Task: estimate the LDA result for a two-dimensional (2D) nanosheet of MoNbS3Se (space group Pm, no. 6) (2 layers) (remark: doubtful).
Answer: work function 6.1 eV

Task: estimate the r2SCAN result for AlMn2Si(110) surface (space group P4/mmm, no. 123) (8.1 Å film).
Answer: work function 4.6 eV